First-principles data

Compound; Symmetry; Theory; Plasma frequency [eV]; Rms Fermi velocity [×10⁵ m/s]; Resistivity times mean free path [×10⁻¹⁶ Ω m²]; Lowest plasma frequency [eV]; Highest plasma frequency [eV]; Resistivity times mean free path along best axis [×10⁻¹⁶ Ω m²]
La4SbTe2S; P2/m, #10; r²SCAN+rVV10; 2.83; 4.50; 29.1; 2.46; 3.00; 25.8
Ca2GaSi2; C2/m; r2SCAN; 2.75; 4.01; 28.8; 1.72; 3.42; 20.2